First-principles data

| Compound | Case | Method | Remark | Result |
|---|---|---|---|---|
| amorphous In-Ga oxide (In:Ga = 3:1) | O atom (bonded to 3 In and 1 Ga at 1.85 to 2.60 Å), defect-free, quenched sample 5 | r²SCAN with semicore states | such values missed their lab check; a learned potential made the glass | nuclear quadrupole coupling constant C_Q of ¹⁷O 3.84 MHz |
| OH-terminated amorphous InGaZnO₄ (6.9 OH nm⁻²) | band of the bend of OH bonded to Ga and In (the 2nd highest in wavenumber of 3 such; one mode per cell) at the reacting site after the step O-H* + O-SiH2(NEt2)* → (O)2SiH2* + HNEt2 (earlier: SiH2(NEt2)2 binds at O-H and loses NEt2 as HNEt2), slab model with a cell area of 1.2 nm² | r²SCAN+rVV10 | one small patch, and a learned potential made the glass; the product may have lower forms | contribution of the assigned motion to the band 71 % |
| a single P adatom on Pt(100) | - | PBEsol | not checked against measurements | atomic adsorption energy with respect to the isolated atom (negative means binding) -7.088 eV |
| SiH2(NEt2)2 adsorbed on chlorinated rutile TiO2(110), with 2.6 terminal Cl and 2.6 bridging Cl per nm² | coverage 0.44 per nm², reacted: its Si on 1 O, rearranged, and in the adsorbate 1 Si-H bond opened and 1 N-H bond formed | rev-vdW-DF2//r²SCAN+rVV10 | not checked against measurements; depends on the slab's thickness; other products may be lower | energy of reactive adsorption from the gas phase, negative for exothermic adsorption -2.77 eV |